DFT results

Within r2SCAN+rVV10, a Cl atom (bonded to 3 Co of the surface) of the adsorbed product of the step HfCl4 → HfCl3* + Cl* on bare (0001)-oriented cobalt surface (1.19 nm⁻² coverage) (remark: the product may have lower forms) is found to have a shortest bond length Cl-Co (to the surface) of 2.31 Å, a longest bond length Cl-Co (to the surface) of 2.37 Å and a height above the adsorbate-free surface's top heavy atom of 1.9 Å.